Simulation summary

HSE06 on r²SCAN geometries run on amorphous InGaZnO₄ generated with a cooling rate of 3 K/ps, In atom (neighbours O at 2.10, 2.11, 2.16, 2.19 and 2.25 Å; nearest metal Zn at 3.18 Å; 3.46 Å from the defect) at an O vacancy (charge +1; the missing O was bonded to 3 Ga; nearest metals Ga at 1.9 Å, Ga at 1.9 Å, Ga at 2.2 Å, Ga at 2.9 Å and Zn at 3.4 Å) (remark: not checked against measurements; a learned potential made the glass; this method's Ga and In couplings were 30 to 70% too small in two measured radicals; the isotropic part lacks core polarization; this form is never the stable one in HSE06) finished: ¹¹⁵In isotropic hyperfine coupling constant = -25.2 MHz, weakest principal hyperfine coupling to the indium-115 nucleus = -24.7 MHz, ¹¹⁵In HFCC (intermediate-magnitude principal component) = -25.0 MHz, ¹¹⁵In hyperfine coupling tensor principal component (largest in magnitude) = -25.9 MHz